Calculated properties

crystal  system  functional  remark  result
H interstitial in low-density amorphous InGaZnO4 (5.53 g/cm³)  mean over samples  HSE06 + transition-state theory with r2SCAN prefactors  a learned potential made the glass; the activation energy is too high, to judge by measurements  Ea of defect diffusion in charge state +1, 100–400 °C 1.28 eV
an O vacancy in amorphous In-Zn oxide (In:Zn = 1:3)  153-atom sample no. 5  HSE06 (relaxed in HSE06) + transition-state theory with r2SCAN prefactors  a learned potential made the glass; not checked against measurements  Ea of defect diffusion in charge state +2, 100–400 °C 1.17 eV; base-10 logarithm of the diffusivity prefactor D0 in cm²/s in the +2 charge state, 100–400 °C -0.5
interstitial H in amorphous In-Ga-Zn oxide (In:Ga:Zn = 2:2:1)  168-atom sample no. 5  HSE06 + transition-state theory with r2SCAN prefactors  a learned potential made the glass; the activation energy is too high, to judge by measurements  Ea of defect diffusion in charge state +1, 100–400 °C 1.28 eV; base-10 logarithm of the diffusivity prefactor D0 in cm²/s in the +1 charge state, 100–400 °C -0.8
an O vacancy in amorphous In-Ga-Zn oxide (In:Ga:Zn = 5:1:6)  162-atom sample no. 6  HSE06 (relaxed in HSE06) + transition-state theory with r2SCAN prefactors  a learned potential made the glass; not checked against measurements  Ea of defect diffusion in charge state +2, 100–400 °C 0.85 eV; base-10 logarithm of the diffusivity prefactor D0 in cm²/s in the +2 charge state, 100–400 °C -1.7